compound  space group  case  theory  result
orthorhombic Ta2Ru5P  No. 55  99Ru Mössbauer spectrum  r2SCAN  average isomer shift relative to Ru metal -0.18 mm/s
cubic YCu4Co3O12  No. 204  -  HSE06  max. abs. magnetic moment per Co atom (within atomic spheres) 1.80 Bohr magnetons; max. abs. magnetic moment per Cu atom (within atomic spheres) 1.04 Bohr magnetons
rhombohedral RaSrPo2  No. 166  -  HSE06  computed energy band gap 2.20 eV
Sr2LaAu6  P6/mmm  -  r2SCAN  bulk resistivity times mean free path along the axis where the product is largest 28.5 ×10⁻¹⁶ Ω m²
WCrB2  Amm2  -  r2SCAN  L* 79; a* coordinate in CIELAB color space -2; color parameter b* 4; chroma in the CIE L*a*b* colour space 5
tetragonal CaAl3Si  No. 107  -  r2SCAN  plasma frequency 5.58 eV; √⟨v_F²⟩ 7.46 ×10⁵ m/s; ρλ 13.1 ×10⁻¹⁶ Ω m²; minimum unscreened plasma frequency 3.57 eV; maximum plasma frequency 6.35 eV; product of bulk resistivity and mean free path (ρ0λ) along the optimal axis 10.6 ×10⁻¹⁶ Ω m²
monoclinic LiAc2IrO6  No. 14  -  r2SCAN  Fermi-level density of states 0.15 per eV per atom
BaCa(SeO4)2  R-3  -  r2SCAN  ratio of bulk to shear moduli (K/G) 1.99; vl 4.32 km s⁻¹; transverse sound velocity 2.37 km s⁻¹; average speed of sound 2.64 km s⁻¹; Debye temperature 319 K; minimum lattice thermal conductivity κ_min 0.83 W/(m·K)